DFT results

HSE06 run on monoclinic HfO₂ (P2₁/c), complex formed by a Sc substitutional on Hf and an Al substitutional on Hf, charge -1, spin 1/2, about C1 symmetry, nucleus: Hf with 7 O at 2.03 to 2.28 Å, 3.68 Å from the atom with the most spin (remark: this charge is never the stable one; the isotropic part lacks core polarization) finished: ¹⁷⁷Hf A-tensor eigenvalue of smallest magnitude = -1.26 MHz, ¹⁷⁷Hf principal hyperfine coupling constant (middle by magnitude) = -3.95 MHz, ¹⁷⁷Hf A-tensor eigenvalue of largest magnitude = -4.26 MHz